First-principles data

Hf3Sn (space group Pm-3n) | r2SCAN | density: 12.58 g/cm³ | energy above competing phases: 50 meV/atom | cohesive energy: 5.83 eV/atom | states at Fermi level: 1.17 per eV per atom
AlSbBr6 (space group Cm) | DD-RSH-CAM with spin-orbit coupling | computed excess of the least direct gap over the band gap by DD-RSH-CAM: 0.04 eV
K2ReN3 (space group Cmc21, no. 36) | PBE | net magnetic moment: 0.0 μB per atom
FeVO4 (space group Cmcm) | r2SCAN | density: 3.99 g/cm³ | energy above competing phases: 12 meV/atom | cohesive energy: 5.60 eV/atom [measured: FeVO4 (P-1): density = 3.68 g/cm³]
FeAlO3 (space group Pna21, no. 33) | r2SCAN | computed band gap: 1.7 eV
Ca5Sn3 (space group I4/mcm, no. 140), non-spin-polarized | r2SCAN | density: 3.76 g/cm³ | cohesive energy: 3.25 eV/atom | states at Fermi level: 0.986 per eV per atom
RbTaSe3 (space group R3m, no. 160) | r2SCAN+rVV10 | density: 5.95 g/cm³ | energy above competing phases: 56 meV/atom | cohesive energy: 4.53 eV/atom
RbF3 (space group R-3m, no. 166) | r2SCAN+rVV10 | formation energy: -1.6 eV per atom
Cu3PS4 (space group Pmn21) | an optimally tuned hybrid (PBE-based) | tuned share of exact exchange at short range: 24.6 % | spread of the Wannier function that it's tuned on: 3.12 Å²
FeS2O7 (space group C2, no. 5) | PBEsol+U+V (U and V by linear response) | band gap by PBEsol+U+V: 5.29 eV
VF2 (space group P42/mnm) | PBE | computed least direct gap: 1.33 eV
Cu2BeZn (space group P4/mmm, no. 123) | r2SCAN | volume: 11 Å³ per atom
LiMnCrF6 (space group P42nm, no. 102) | a study of an altermagnet's splitting in HSE06 (with r2SCAN+U's k-mesh correction) | mean altermagnetic splitting in HSE06: 0.061 eV
SrZn2Ge2 (space group P-3m1, no. 164) | r2SCAN | shear modulus: 15 GPa | Young's modulus: 42 GPa
SnNb3S6 (space group R-3m, no. 166) | r2SCAN | volume: 20 Å³ per atom
PbLa2S4 (space group I-42d, no. 122) | r2SCAN | net magnetic moment: 0.0 μB per atom